Relaxed structures from a DFT study of an ordered monolayer of the aminosilane C10H17NSi (O-H* + R-SiMe2(NMe2) → O-SiMe2R* + HNMe2, R = phenyl) on Si(111), with one OH on each top Si atom

They can include metastable forms, forms that only their symmetry keeps from distorting, and reference structures, such as a clean host or a free molecule. Many lattices were held, and may come from another functional. Learned potentials proposed many of the starting structures, and made any amorphous part.

A slab (16 C, 30 H, 5 O and 32 Si atoms), relaxed in rev-vdW-DF2 with the first 15 atoms held:
83
Lattice="-7.6874 6.6574 0 -5.7655 -3.3287 0 0 0 36" pbc="T T F"
H -3.844 -2.219 1
H -9.609 1.11 1
H -5.766 1.11 1
H -1.922 1.11 1
H -7.688 4.439 1
Si -3.844 -2.219 2.495
Si -9.609 1.11 2.495
Si -5.766 1.11 2.495
Si -1.922 1.11 2.495
Si -7.687 4.438 2.495
Si -7.687 0 3.28
Si -3.844 0 3.28
Si 0 0 3.28
Si -9.609 3.329 3.28
Si -5.766 3.329 3.28
Si -5.744 -3.316 5.646
Si -3.853 -0.017 5.61
Si -9.595 3.306 5.642
Si -5.796 3.336 5.62
Si -7.682 0.018 5.669
Si -3.879 2.207 6.331
Si -9.598 5.545 6.354
Si -5.754 -1.1 6.482
Si -11.515 2.204 6.454
Si -7.677 2.24 6.529
Si -3.992 2.123 8.644
Si -9.548 5.576 8.674
Si -5.994 -0.977 8.849
Si -11.429 2.099 8.82
Si -7.728 2.341 8.946
Si -2.097 1.098 9.426
Si -9.523 0.924 9.512
Si -11.101 4.207 9.725
Si -7.693 4.628 9.668
O -4.863 -1.684 9.845
Si -5.866 1.187 9.75
O -9.387 0.443 11.135
O -2.206 1.127 11.096
H -10.612 4.006 11.132
O -7.873 5.03 11.273
O -5.773 1.138 11.419
H -2.661 1.946 11.399
H -9.123 1.139 11.776
H -7.667 2.153 12.218
H -9.316 2.907 12.203
H -6.14 -1.833 12.325
H -4.365 -1.711 12.299
H -5.285 4.028 12.686
C -5.27 -1.38 12.823
H -11.392 2.441 12.752
C -8.379 2.785 12.773
Si -5.32 0.475 12.911
Si -7.694 4.518 12.858
H -2.836 0.686 13.12
H -3.657 2.273 13.243
C -5.883 4.794 13.2
C -3.718 1.206 13.508
H -8.607 2.331 13.745
H -5.228 -1.749 13.858
H -10.506 4.241 13.866
C -8.68 5.348 14.238
H -7.566 -0.93 14.311
C -6.474 0.929 14.347
H -5.602 4.821 14.262
C -9.984 4.92 14.544
H -3.707 1.132 14.606
C -7.448 0.033 14.808
H -5.488 2.8 14.811
H -12.777 3.169 14.997
C -6.286 2.11 15.09
C -8.045 6.189 15.169
C -2.945 -1.326 15.71
H -3.963 -1.664 15.922
C -8.267 0.337 15.9
H -9.026 -0.38 16.228
C -7.098 2.43 16.178
C -1.001 -0.04 16.331
C -2.301 -0.469 16.606
C -8.111 1.55 16.573
H -6.949 3.371 16.716
H -6.251 -2.704 17.03
H -8.758 1.801 17.417
H -2.809 -0.142 17.516

A slab (16 C, 30 H, 5 O and 32 Si atoms), relaxed in rev-vdW-DF2 with the first 15 atoms held:
83
Lattice="-7.6874 6.6574 0 -5.7655 -3.3287 0 0 0 36" pbc="T T F"
H -3.844 -2.219 1
H -9.609 1.11 1
H -5.766 1.11 1
H -1.922 1.11 1
H -7.688 4.439 1
Si -3.844 -2.219 2.495
Si -9.609 1.11 2.495
Si -5.766 1.11 2.495
Si -1.922 1.11 2.495
Si -7.687 4.438 2.495
Si -7.687 0 3.28
Si -3.844 0 3.28
Si 0 0 3.28
Si -9.609 3.329 3.28
Si -5.766 3.329 3.28
Si -5.797 -3.295 5.624
Si -3.853 -0.01 5.648
Si -9.569 3.34 5.628
Si -5.782 3.308 5.613
Si -7.677 -0.013 5.674
Si -11.536 2.238 6.234
Si -3.869 2.215 6.423
Si -5.744 -1.113 6.533
Si -1.923 -1.104 6.457
Si -7.675 2.202 6.492
Si -11.524 2.209 8.516
Si -1.915 -1.094 8.836
Si -3.922 2.197 8.777
Si -7.667 2.189 8.887
Si -5.704 -1.166 8.952
Si -9.691 1.112 9.437
Si -7.612 4.489 9.473
Si -1.99 1.166 9.559
Si -11.412 4.276 9.602
Si -5.761 1.052 9.774
O -10.108 1.253 11.07
O -7.368 4.762 11.128
O -2.346 1.413 11.182
O -11.052 3.824 11.203
H -10.258 2.212 11.282
O -5.739 0.964 11.439
H -6.423 4.607 11.366
H -1.601 1.312 11.811
H -5.879 -3.028 12.092
H -5.763 -1.213 12.128
H -7.912 3.112 12.31
H -9.287 5.385 12.648
C -5.562 -2.146 12.677
H -2.926 -0.091 12.699
H -8.458 1.461 12.693
Si -11.418 4.252 12.804
Si -6.032 1.589 12.982
C -7.76 2.261 12.985
H -3.696 2.301 12.992
H -4.732 3.726 13.002
C -2.546 -1.017 13.154
C -4.623 2.72 13.416
H -6.081 -2.141 13.642
H -7.298 5.2 13.686
H -8.019 2.568 14.007
C -11.23 2.939 14.148
H -2.34 -0.837 14.218
H -8.172 0.001 14.383
C -6.033 0.33 14.404
C -6.484 5.331 14.405
H -4.535 2.796 14.509
H -3.92 0.509 14.827
C -7.229 -0.239 14.875
H -9.444 3.83 14.983
C -4.859 0.034 15.118
C -10.223 3.077 15.121
C -6.487 4.565 15.571
H -7.286 3.84 15.751
C -7.244 -1.121 15.959
C -4.858 -0.86 16.192
H -2.427 1.78 16.299
C -10.206 2.299 16.279
C -5.462 4.705 16.509
C -6.052 -1.454 16.606
H -3.922 -1.096 16.707
H -9.402 2.421 17.01
H -6.054 -2.16 17.441
H -5.463 4.098 17.418

A slab (16 C, 30 H, 5 O and 32 Si atoms), relaxed in rev-vdW-DF2 with the first 15 atoms held:
83
Lattice="-7.6874 6.6574 0 -5.7655 -3.3287 0 0 0 36" pbc="T T F"
H -3.844 -2.219 1
H -9.609 1.11 1
H -5.766 1.11 1
H -1.922 1.11 1
H -7.688 4.439 1
Si -3.844 -2.219 2.495
Si -9.609 1.11 2.495
Si -5.766 1.11 2.495
Si -1.922 1.11 2.495
Si -7.687 4.438 2.495
Si -7.687 0 3.28
Si -3.844 0 3.28
Si 0 0 3.28
Si -9.609 3.329 3.28
Si -5.766 3.329 3.28
Si -5.73 -3.305 5.637
Si -3.873 -0.013 5.609
Si -9.596 3.293 5.637
Si -5.795 3.34 5.636
Si -7.686 0.014 5.668
Si -9.595 5.547 6.266
Si -3.876 2.207 6.353
Si -5.771 -1.1 6.504
Si -11.518 2.215 6.485
Si -7.677 2.231 6.535
Si -9.596 5.541 8.559
Si -3.907 2.141 8.677
Si -5.759 -1.118 8.906
Si -11.487 2.183 8.878
Si -7.678 2.265 8.958
Si -1.982 1.045 9.414
Si -11.42 4.448 9.512
Si -9.554 0.96 9.551
Si -7.752 4.582 9.613
Si -5.772 1.101 9.767
O -2.302 0.817 11.06
O -9.432 0.42 11.156
O -11.028 4.545 11.156
O -7.999 5.072 11.191
H -2.917 -1.251 11.378
O -5.779 1.144 11.443
H -2.769 1.589 11.445
H -9.192 1.107 11.815
H -7.75 2.193 12.117
H -9.396 2.961 12.061
H -5.055 -1.841 12.287
H -11.52 2.5 12.595
H -5.399 4.088 12.607
C -8.476 2.82 12.657
H -6.745 -1.595 12.767
Si -7.805 4.554 12.772
C -5.709 -1.31 12.989
Si -5.473 0.527 12.986
C -5.996 4.874 13.093
H -2.956 0.535 13.202
H -3.673 2.18 13.196
C -3.801 1.141 13.545
H -8.73 2.366 13.621
H -10.646 4.246 13.748
H -5.487 -1.659 14.008
H -11.466 1.618 14.149
C -8.816 5.335 14.165
H -7.865 -0.592 14.419
C -6.59 1.153 14.388
C -10.119 4.887 14.459
H -3.774 1.148 14.645
H -5.441 2.945 14.779
C -7.649 0.372 14.878
H -12.916 3.133 14.959
C -6.3 2.343 15.08
C -8.181 6.14 15.127
C -3.067 -1.419 15.652
H -4.079 -1.776 15.861
C -8.439 0.796 15.95
C -7.087 2.783 16.145
C -1.13 -0.142 16.311
H -9.261 0.165 16.303
C -2.422 -0.598 16.579
C -8.176 2.018 16.572
H -6.856 3.729 16.643
H -0.612 0.496 17.033
H -8.802 2.366 17.397
H -2.923 -0.321 17.509

A slab (10 H, 5 O and 30 Si atoms), relaxed in rev-vdW-DF2 with the first 15 atoms held:
45
Lattice="-7.6874 6.6574 0 -5.7655 -3.3287 0 0 0 36" pbc="T T F"
H -3.844 -2.219 1
H -9.609 1.11 1
H -5.766 1.11 1
H -1.922 1.11 1
H -7.688 4.439 1
Si -3.844 -2.219 2.495
Si -9.609 1.11 2.495
Si -5.766 1.11 2.495
Si -1.922 1.11 2.495
Si -7.687 4.438 2.495
Si -7.687 0 3.28
Si -3.844 0 3.28
Si 0 0 3.28
Si -9.609 3.329 3.28
Si -5.766 3.329 3.28
Si -5.763 -3.311 5.648
Si -3.859 -0.019 5.64
Si -9.61 3.329 5.619
Si -5.77 3.332 5.622
Si -7.664 -0.014 5.652
Si -11.524 2.218 6.41
Si -7.694 2.222 6.402
Si -3.847 2.21 6.38
Si -9.604 5.549 6.407
Si -5.753 -1.116 6.546
Si -3.935 2.161 8.715
Si -7.767 2.281 8.749
Si -11.47 2.143 8.757
Si -9.562 5.554 8.752
Si -6 -1.009 8.955
Si -9.583 1.01 9.52
Si -2.098 1.058 9.592
Si -5.892 1.234 9.595
Si -7.663 4.479 9.553
Si -11.128 4.187 9.815
O -4.874 -1.678 9.986
O -9.565 0.796 11.2
H -10.625 3.897 11.201
O -7.668 4.364 11.238
O -2.129 0.874 11.262
O -5.875 1.306 11.272
H -9.349 1.581 11.738
H -5.746 2.196 11.655
H -7.979 5.153 11.722
H -2.403 1.656 11.777

A slab (16 C, 32 H, 6 O and 38 Si atoms), relaxed in rev-vdW-DF2 with the first 18 atoms held:
92
Lattice="-5.7655 9.9862 0 -5.7655 -3.3287 0 0 0 36" pbc="T T F"
H -3.844 -2.219 1
H -5.766 1.11 1
H -1.922 1.11 1
H -7.688 4.439 1
H -3.844 4.439 1
H -5.766 7.767 1
Si -3.844 -2.219 2.495
Si -5.766 1.11 2.495
Si -1.922 1.11 2.495
Si -7.687 4.438 2.495
Si -3.844 4.438 2.495
Si -5.766 7.767 2.495
Si -3.844 0 3.28
Si 0 0 3.28
Si -5.766 3.329 3.28
Si -1.922 3.329 3.28
Si -7.687 6.657 3.28
Si -3.844 6.657 3.28
Si -7.66 0.01 5.644
Si -3.846 -0.026 5.637
Si -0.03 0.014 5.63
Si -5.795 3.343 5.63
Si -3.845 6.632 5.638
Si -7.66 6.667 5.645
Si -3.853 2.227 6.299
Si -9.618 5.555 6.3
Si -5.754 -1.12 6.498
Si -1.925 -1.109 6.489
Si -7.689 2.22 6.49
Si -5.754 5.538 6.499
Si -3.862 2.221 8.602
Si -9.628 5.548 8.603
Si -5.747 -1.135 8.898
Si -1.93 -1.116 8.885
Si -7.693 2.213 8.886
Si -5.745 5.524 8.9
Si -2.006 1.155 9.527
Si -7.77 4.483 9.528
Si -5.707 1.134 9.562
Si -3.812 4.329 9.628
Si -9.58 7.657 9.627
Si -5.71 7.794 9.562
O -5.554 1.265 11.237
O -2.364 1.337 11.17
O -8.126 4.663 11.171
O -5.566 7.934 11.237
O -3.639 3.936 11.252
O -9.414 7.266 11.251
H -2.583 2.272 11.399
H -8.343 5.597 11.403
H -4.622 1.25 11.546
H -4.637 7.925 11.554
H -5.745 -0.67 12.539
H -5.732 5.991 12.534
H -6.323 -2.33 12.826
H -2.747 -0.018 12.836
H -7.31 2 12.753
H -8.493 3.313 12.831
H -6.309 4.333 12.832
H -7.326 8.66 12.756
Si -3.823 4.42 12.863
Si -9.603 7.745 12.863
C -5.556 -1.594 13.107
C -5.541 5.07 13.107
C -2.5 -1.008 13.239
C -8.248 2.322 13.235
H -5.599 2.156 13.819
H -5.621 8.822 13.834
C -3.598 2.959 14.039
C -9.377 6.279 14.033
H -5.682 -1.371 14.177
H -5.662 5.3 14.176
H -2.337 -0.903 14.322
H -8.085 2.428 14.318
C -4.658 2.093 14.369
C -10.44 5.421 14.373
H -7.35 0.195 14.582
H -7.352 6.824 14.553
C -2.42 2.856 14.8
C -8.191 6.163 14.779
C -4.546 1.176 15.416
C -4.559 7.829 15.417
H -5.391 0.532 15.671
H -5.406 7.192 15.68
C -2.295 1.931 15.837
C -8.062 5.234 15.813
C -9.134 4.404 16.14
C -3.364 1.091 16.154
H -1.365 1.869 16.409
H -7.125 5.162 16.373
H -3.278 0.375 16.974
H -9.044 3.684 16.958

A slab (12 H, 6 O and 36 Si atoms), relaxed in rev-vdW-DF2 with the first 18 atoms held:
54
Lattice="-5.7655 9.9862 0 -5.7655 -3.3287 0 0 0 36" pbc="T T F"
H -3.844 -2.219 1
H -5.766 1.11 1
H -1.922 1.11 1
H -7.688 4.439 1
H -3.844 4.439 1
H -5.766 7.768 1
Si -3.844 -2.219 2.495
Si -5.766 1.11 2.495
Si -1.922 1.11 2.495
Si -7.687 4.438 2.495
Si -3.844 4.438 2.495
Si -5.766 7.767 2.495
Si -3.844 0 3.28
Si 0 0 3.28
Si -5.766 3.329 3.28
Si -1.922 3.329 3.28
Si -7.687 6.657 3.28
Si -3.844 6.657 3.28
Si -5.765 -3.328 5.636
Si -3.845 0.001 5.636
Si -5.766 3.33 5.636
Si -1.922 3.33 5.636
Si -7.688 6.659 5.636
Si -3.844 6.658 5.636
Si -5.766 -1.109 6.43
Si -1.921 -1.108 6.428
Si -7.687 2.22 6.43
Si -3.843 2.221 6.428
Si -9.609 5.549 6.43
Si -5.765 5.55 6.43
Si -5.766 -1.141 8.792
Si -7.688 2.188 8.791
Si -3.843 2.187 8.788
Si -9.609 5.516 8.792
Si -5.765 5.516 8.792
Si -7.687 8.844 8.788
Si -5.764 1.073 9.57
Si -1.922 1.07 9.57
Si -7.687 4.401 9.572
Si -3.842 4.399 9.57
Si -9.607 7.73 9.57
Si -5.764 7.73 9.572
O -1.923 0.938 11.253
O -5.761 0.951 11.254
O -7.686 4.271 11.255
O -3.843 4.269 11.254
O -9.605 7.605 11.254
O -5.768 7.608 11.255
H -3.834 -1.535 11.741
H -5.76 1.798 11.739
H -1.934 1.782 11.744
H -7.693 5.116 11.745
H -3.841 5.114 11.744
H -5.77 8.456 11.741

A slab (16 C, 32 H, 6 O and 38 Si atoms), relaxed in rev-vdW-DF2 with the first 18 atoms held:
92
Lattice="7.6873 6.6574 0 -3.8437 6.6574 0 0 0 36" pbc="T T F"
H 0 4.439 1
H 3.843 4.439 1
H -1.922 7.767 1
H 1.922 7.767 1
H 5.765 7.768 1
H 3.843 11.096 1
Si 0 4.438 2.495
Si 3.844 4.438 2.495
Si -1.922 7.767 2.495
Si 1.922 7.767 2.495
Si 5.766 7.767 2.495
Si 3.844 11.096 2.495
Si 0 0 3.28
Si -1.922 3.329 3.28
Si 1.922 3.329 3.28
Si 0 6.657 3.28
Si 3.844 6.657 3.28
Si 1.922 9.986 3.28
Si -1.927 3.349 5.643
Si 1.909 3.341 5.618
Si -0.018 6.61 5.635
Si 3.849 6.674 5.647
Si 1.937 10.004 5.617
Si -3.824 6.642 5.666
Si 0.005 8.859 6.269
Si -0.01 2.224 6.404
Si 1.932 5.555 6.437
Si 3.844 8.901 6.441
Si 5.763 5.553 6.457
Si -1.921 5.527 6.573
Si 0.001 8.804 8.561
Si -0.009 2.2 8.747
Si 1.929 5.539 8.806
Si 5.739 5.541 8.835
Si 3.821 8.921 8.807
Si -1.907 5.489 9.026
Si 3.823 4.3 9.458
Si -1.897 7.796 9.496
Si 1.892 7.788 9.509
Si 5.739 7.786 9.541
Si 0.106 4.359 9.697
Si 3.761 11.098 9.754
O 3.748 3.771 11.083
O -1.751 8.115 11.137
O 5.767 7.724 11.218
O 1.757 7.912 11.181
H 2.527 2.333 11.293
O 0.479 4.175 11.309
O 3.545 11.008 11.411
H 1.214 8.679 11.466
H 5.723 8.559 11.723
H 3.743 4.44 11.8
H 4.692 6.02 12.275
H -0.733 6.641 12.435
H 0.425 0.49 12.485
H 5.638 10.183 12.797
Si 0.256 4.426 12.947
Si 3.093 11.641 12.9
H 3.156 8.574 12.963
C 5.128 5.45 13.108
H 0.887 6.795 13.132
C -0.06 6.237 13.204
H 2.308 2.052 13.276
C -3.537 6.454 13.329
H -0.884 2.278 13.377
C -1.175 3.338 13.443
H 4.522 4.581 13.41
H -2.537 6.137 13.65
C 2.481 2.802 14.049
H 5.119 6.134 13.973
C 3.286 8.951 13.984
C 1.711 3.981 14.078
H -0.149 0.35 14.168
H -0.51 6.428 14.19
C 3.343 10.332 14.224
H -1.498 3.522 14.48
H 3.354 6.969 14.825
H 0.237 8.313 14.938
C 3.404 8.038 15.033
C -0.378 9.211 15.01
C 1.933 4.858 15.161
H 1.347 5.775 15.249
C 3.521 10.765 15.552
H 3.575 11.836 15.776
C 3.676 3.447 16.061
C 2.889 4.594 16.145
C 3.586 8.484 16.344
C 3.646 9.855 16.603
H 0.608 9.904 16.803
H 3.024 5.295 16.973
H 3.688 7.765 17.161
H 3.794 10.216 17.625

A slab (16 C, 32 H, 6 O and 38 Si atoms), relaxed in rev-vdW-DF2 with the first 18 atoms held:
92
Lattice="-5.7655 9.9862 0 -5.7655 -3.3287 0 0 0 36" pbc="T T F"
H -3.844 -2.219 1
H -5.766 1.11 1
H -1.922 1.11 1
H -7.688 4.439 1
H -3.844 4.439 1
H -5.766 7.767 1
Si -3.844 -2.219 2.495
Si -5.766 1.11 2.495
Si -1.922 1.11 2.495
Si -7.687 4.438 2.495
Si -3.844 4.438 2.495
Si -5.766 7.767 2.495
Si -3.844 0 3.28
Si 0 0 3.28
Si -5.766 3.329 3.28
Si -1.922 3.329 3.28
Si -7.687 6.657 3.28
Si -3.844 6.657 3.28
Si -7.673 0.017 5.636
Si -3.835 -0.027 5.635
Si -0.02 0.008 5.637
Si -5.785 3.337 5.637
Si -3.835 6.63 5.635
Si -7.673 6.674 5.636
Si -3.844 2.212 6.328
Si -9.61 5.541 6.327
Si -5.767 -1.103 6.455
Si -7.68 2.22 6.501
Si -5.767 5.554 6.456
Si -7.68 8.877 6.502
Si -3.859 2.207 8.642
Si -9.626 5.535 8.641
Si -5.788 -1.09 8.83
Si -5.789 5.566 8.832
Si -1.928 -1.11 8.904
Si -7.693 2.219 8.903
Si -3.883 4.369 9.522
Si -9.651 7.697 9.521
Si -5.704 1.141 9.618
Si -1.984 1.155 9.57
Si -7.751 4.483 9.571
Si -5.705 7.798 9.618
O -5.402 1.215 11.249
O -3.952 3.969 11.159
O -9.725 7.294 11.157
O -5.405 7.874 11.25
O -2.136 1.285 11.251
O -7.908 4.612 11.251
H -2.809 1.944 11.531
H -8.585 5.266 11.53
H -4.38 -2.07 11.78
H -4.373 4.592 11.782
H -6.11 -1.414 12.675
H -1.947 -0.798 12.65
H -7.69 2.555 12.663
H -6.107 5.238 12.666
H -2.411 4.175 12.781
H -8.185 7.476 12.786
Si -5.74 1.045 12.867
Si -5.748 7.698 12.865
C -7.487 1.601 13.181
C -7.5 8.241 13.176
H -4.434 -1.031 13.282
C -5.5 -0.749 13.31
H -4.436 5.624 13.288
C -5.503 5.904 13.307
H -2.886 0.662 13.845
H -8.665 3.995 13.861
C -4.593 1.989 14.038
C -10.376 5.318 14.04
H -7.693 1.712 14.257
H -5.833 5.754 14.346
H -7.705 8.361 14.252
H -5.82 -0.897 14.352
C -3.321 1.5 14.395
C -9.104 4.834 14.404
H -0.356 0.117 14.548
H -6.097 3.448 14.561
C -5.105 3.057 14.795
C -10.895 6.388 14.789
C -2.608 2.044 15.465
C -8.398 5.385 15.475
H -1.64 1.621 15.747
C -4.386 3.624 15.849
H -7.429 4.967 15.762
C -10.183 6.962 15.845
C -3.137 3.11 16.195
C -8.933 6.454 16.198
H -4.843 -2.185 16.402
H -4.807 4.462 16.413
H -2.58 3.532 17.036
H -8.381 6.882 17.038

A slab (12 H, 6 O and 36 Si atoms), relaxed in rev-vdW-DF2 with the first 18 atoms held:
54
Lattice="-5.7655 9.9862 0 -5.7655 -3.3287 0 0 0 36" pbc="T T F"
H -3.844 -2.219 1
H -5.766 1.11 1
H -1.922 1.11 1
H -7.688 4.439 1
H -3.844 4.439 1
H -5.766 7.767 1
Si -3.844 -2.219 2.495
Si -5.766 1.11 2.495
Si -1.922 1.11 2.495
Si -7.687 4.438 2.495
Si -3.844 4.438 2.495
Si -5.766 7.767 2.495
Si -3.844 0 3.28
Si 0 0 3.28
Si -5.766 3.329 3.28
Si -1.922 3.329 3.28
Si -7.687 6.657 3.28
Si -3.844 6.657 3.28
Si -3.845 -0.001 5.635
Si -0.003 0.002 5.636
Si -5.768 3.33 5.637
Si -1.923 3.331 5.636
Si -7.687 6.659 5.636
Si -3.845 6.656 5.636
Si -5.767 -1.108 6.431
Si -1.923 -1.109 6.433
Si -7.688 2.22 6.434
Si -3.844 2.219 6.423
Si -9.61 5.548 6.423
Si -5.766 5.549 6.432
Si -5.769 -1.142 8.793
Si -7.69 2.187 8.798
Si -3.846 2.184 8.783
Si -9.613 5.513 8.782
Si -5.768 5.515 8.795
Si -7.691 8.843 8.796
Si -5.765 1.072 9.571
Si -1.925 1.072 9.572
Si -7.692 4.403 9.573
Si -3.846 4.394 9.571
Si -9.613 7.723 9.569
Si -5.765 7.73 9.572
O -5.751 0.944 11.255
O -1.928 0.955 11.256
O -7.701 4.288 11.257
O -3.848 4.252 11.254
O -9.618 7.58 11.252
O -5.752 7.604 11.256
H -3.859 -1.565 11.748
H -5.715 1.788 11.744
H -1.94 1.802 11.74
H -7.723 5.136 11.739
H -5.719 8.45 11.743
H -3.851 5.093 11.75

A slab (16 C, 34 H, 7 O and 44 Si atoms), relaxed in rev-vdW-DF2 with the first 21 atoms held:
101
Lattice="-9.6092 9.9862 0 -5.7655 -3.3287 0 0 0 36" pbc="T T F"
H -3.844 -2.219 1
H -9.609 1.11 1
H -5.766 1.11 1
H -1.922 1.11 1
H -11.531 4.439 1
H -7.688 4.439 1
H -9.609 7.768 1
Si -3.844 -2.219 2.495
Si -9.609 1.11 2.495
Si -5.766 1.11 2.495
Si -1.922 1.11 2.495
Si -11.531 4.438 2.495
Si -7.687 4.438 2.495
Si -9.609 7.767 2.495
Si -7.687 0 3.28
Si -3.844 0 3.28
Si 0 0 3.28
Si -9.609 3.329 3.28
Si -5.766 3.329 3.28
Si -11.531 6.657 3.28
Si -7.687 6.657 3.28
Si -7.666 -0.008 5.631
Si -3.83 -0.021 5.635
Si -0.018 0.004 5.633
Si -9.611 3.333 5.642
Si -5.776 3.35 5.625
Si -7.678 6.639 5.64
Si -11.504 6.672 5.648
Si -3.856 2.218 6.339
Si -13.455 5.556 6.333
Si -7.689 2.215 6.402
Si -5.747 -1.117 6.457
Si -1.919 -1.102 6.509
Si -9.598 5.543 6.479
Si -5.756 5.557 6.484
Si -13.463 5.558 8.649
Si -7.699 2.198 8.748
Si -3.903 2.237 8.657
Si -5.734 -1.123 8.836
Si -1.926 -1.073 8.919
Si -9.592 5.544 8.867
Si -5.765 5.558 8.875
Si -5.775 1.114 9.543
Si -1.994 1.232 9.531
Si -11.593 4.489 9.544
Si -9.602 1.072 9.563
Si -7.663 4.376 9.618
Si -13.432 7.691 9.621
Si -9.563 7.799 9.579
O -9.541 0.863 11.233
O -5.75 1.028 11.221
O -2.267 1.653 11.152
O -7.53 4.13 11.246
O -11.865 4.592 11.213
O -13.342 7.347 11.26
O -9.422 7.87 11.267
H -9.011 0.064 11.469
H -11.952 5.509 11.549
H -8.49 7.84 11.573
H -6.059 1.797 11.741
H -7.269 -1.707 11.764
H -5.906 -0.788 12.626
H -3.04 0.115 12.679
H -5.241 5.347 12.802
H -11.3 8.934 12.777
Si -3.875 -2.183 12.863
Si -7.497 4.366 12.89
H -6.304 -2.542 12.989
H -9.975 4.196 13.042
H -9.441 5.888 12.983
H -6.456 6.62 13.041
C -5.638 -1.691 13.203
C -2.682 -0.794 13.187
C -6.175 5.6 13.332
C -9.207 4.895 13.404
H -9.241 8.679 13.723
C -7.04 2.768 13.79
H -4.906 3.175 13.815
H -9.077 2.057 13.994
C -13.111 6.368 14.025
C -5.708 2.53 14.189
H -5.771 -1.451 14.268
H -2.579 -0.578 14.263
C -8.035 1.905 14.288
C -14.085 5.39 14.311
H -5.985 5.587 14.418
H -9.29 4.953 14.5
H -11.175 7.127 14.631
C -11.95 6.379 14.818
C -5.39 1.498 15.075
C -7.723 0.877 15.18
H -4.35 1.337 15.375
C -8.146 7.805 15.351
H -8.518 0.236 15.573
C -6.402 0.687 15.591
H -8.916 7.059 15.556
C -11.77 5.465 15.859
C -12.754 4.516 16.132
H -6.16 -0.099 16.311
H -10.862 5.498 16.467
H -12.621 3.806 16.952

A slab (16 C, 34 H, 7 O and 44 Si atoms), relaxed in rev-vdW-DF2 with the first 21 atoms held:
101
Lattice="-9.6092 3.3287 0 -7.6873 -6.6574 0 0 0 36" pbc="T T F"
H -9.609 -5.547 1
H -15.375 -2.219 1
H -11.531 -2.219 1
H -7.688 -2.219 1
H -3.844 -2.219 1
H -9.609 1.11 1
H -5.766 1.11 1
Si -9.609 -5.548 2.495
Si -15.375 -2.219 2.495
Si -11.531 -2.219 2.495
Si -7.687 -2.219 2.495
Si -3.844 -2.219 2.495
Si -9.609 1.11 2.495
Si -5.766 1.11 2.495
Si -13.453 -3.329 3.28
Si -9.609 -3.329 3.28
Si -5.766 -3.329 3.28
Si -11.531 0 3.28
Si -7.687 0 3.28
Si -3.844 0 3.28
Si 0 0 3.28
Si -13.462 -3.369 5.628
Si -9.626 -3.311 5.639
Si -5.764 -3.298 5.608
Si -11.507 0.013 5.621
Si -9.605 3.3 5.646
Si -7.683 0.012 5.654
Si -3.848 0.003 5.662
Si -7.681 -4.439 6.316
Si -13.446 -1.124 6.271
Si -11.533 -4.435 6.472
Si -9.602 -1.09 6.461
Si -5.776 -1.101 6.485
Si -1.932 -1.117 6.47
Si -7.686 2.211 6.52
Si -7.663 -4.468 8.625
Si -13.453 -1.161 8.565
Si -9.628 -1.064 8.839
Si -11.521 -4.434 8.854
Si -5.816 -1.127 8.879
Si -1.951 -1.142 8.854
Si -7.665 2.203 8.933
Si -9.542 -5.546 9.496
Si -3.899 -2.352 9.477
Si -7.771 -2.318 9.543
Si -15.345 -2.175 9.495
Si -11.579 -2.176 9.533
Si -9.625 1.147 9.728
Si -5.711 1.083 9.725
O -9.247 -5.526 11.146
O -3.989 -2.902 11.096
O -7.938 -2.715 11.188
O -11.749 -2.022 11.207
O -15.232 -1.92 11.152
H -5.167 -4.395 11.349
O -5.576 0.976 11.374
O -9.646 1.195 11.386
H -8.812 -4.698 11.451
H -12.295 -1.244 11.459
H -4.132 -2.256 11.821
H -8.232 -2.02 11.814
H -6.164 -1.429 12.22
H -2.792 -1.079 12.603
H -11.026 -3.768 12.673
H -16.524 -2.807 12.733
H -9.925 -1.297 12.715
H -14.013 -3.14 13.031
Si -5.222 1.314 12.971
Si -10.029 1.635 12.954
H -10.409 -5.402 13.078
C -5.794 -1.496 13.247
H -12.268 0.535 13.185
C -11.2 -4.673 13.276
C -2.253 -1.776 13.264
H -6.132 -3.632 13.358
H -8.509 -6.001 13.515
C -17.206 -3.283 13.45
C -14.089 -4.07 13.617
H -7.43 2.225 13.557
C -9.445 -1.053 13.672
C -5.768 -2.743 13.882
C -5.353 -0.329 13.889
C -9.296 0.296 14.053
H -9.155 -3.129 14.196
H -11.163 -4.382 14.34
H -2.425 -1.435 14.299
H -16.728 -3.27 14.443
C -9.046 -2.09 14.517
H -13.866 -3.847 14.674
C -5.287 -2.842 15.188
C -4.908 -0.45 15.219
C -8.763 0.56 15.325
H -5.248 -3.815 15.685
H -8.642 1.593 15.664
C -8.513 -1.802 15.775
H -4.56 0.435 15.763
C -4.869 -1.69 15.86
C -8.377 -0.475 16.18
H -8.195 -2.613 16.433
H -4.503 -1.76 16.887
H -7.956 -0.242 17.161
